Simulation summary

crystal; space group; system; functional; remark; result
Rb3SbF6; R3; Zn substituting for Sb, 1 in 4; vdW-DF2; -; "net spin moment of the cell 0.999 μB; largest spin moment on one atom 0.086 μB"
Hf5In; P4/mmm; -; rev-vdW-DF2; doubtful: it includes the strain energy of another functional's geometry; formation energy -0.05 eV/atom
LuY₂Fe₃Co₆; R3̄m; -; PBEsol; -; volume 13.9 Å³/atom
RuCuAl₂; Fm3̄m; (110) surface plane, 8.4 Å thick; r²SCAN+SOC; doubtful: it includes the strain energy of another functional's geometry; surface energy 1.55 J/m2
MgHgI₂; -; (112̄0)-oriented film, about 8 Å thick, orientation given in the ordered crystal's axes, with bromine in place of the outermost iodine; rMS-RPBEl; -; ionization energy 5.13 eV
HgInPSe; R3m; (112̄0) surface plane, 8.4 Å thick; PBEsol; -; computed band gap 0.98 eV
ZrP₂O₇; Pnnm; (001) surface plane, 8.2 Å thick; HSE03; -; electron affinity 5.15 eV
HfPt₆Ag; P4/mmm; neutral Pt vacancy (V_Pt) (next to 4 Ag and 8 Pt), supercell of 32 atoms; HSE06; -; density of states within about 0.4 eV of the Fermi level 0.623 states/eV per atom
Ag₂N₂C₂SO; Pm; -; SevenNet-l3i5+D3(BJ) (machine-learned potential); -; "shear modulus (Hill average) 5.92 GPa; Young's modulus (Hill average) 15.79 GPa; highest zone-centre vibration of the computed cell 2194 cm⁻¹; Poisson's ratio (Hill average) 0.334"
TiTaC2; P4mm; Pb substituting for Ta (site 1 of 3), 1 in 12; PET-OMat-S (machine-learned potential); -; substitution energy 8.58 eV
LaSi₂TaO₈; I4̄; O-site Cl (Cl_O) (site 2 of 2), substituted fraction x = 1/32; Hartree-Fock; -; "net spin moment of the cell 1 μB; largest spin moment on one atom 0.506 μB"
Ti₃Hf₂C₂N₃; Imm2; -; r2SCAN; -; density of states within about 0.4 eV of the Fermi level 0.339 states/eV per atom